Li(Ga)–V(N) in GaN (charge 0, spin 1/2, about Cs symmetry, nucleus: Ga with 4 N at 1.93 to 1.98 Å, 6.21 Å from the atom with the most spin) was studied in PBEsol on HSE06 geometries (remark: this charge is never the stable one; rough, as it's sensitive to the k-mesh; the isotropic part lacks core polarization), where its ⁶⁹Ga isotropic hyperfine coupling equals 24.9 MHz and its ⁶⁹Ga anisotropic hyperfine parameter b (A∥ = a + 2b) equals 1.27 MHz.